Computed values

Cs₂MgBr₄ (Pnma, no. 62) | r²SCAN | net magnetic moment μ 0.00 Bohr magnetons per atom